Meep, on r2SCAN+U with the gap of HSE06 gives HfVBr6 [P-31m] a wire-grid polarizer extinction ratio at 248 nm of 14.2 dB and a WGP transmission T (λ = 248 nm) of 61 %.
Meep, on r2SCAN gives Sc3RuAg2 [Cmmm] a wire-grid polarizer extinction ratio at 248 nm of 24.5 dB and a WGP transmission T (λ = 248 nm) of 46 %.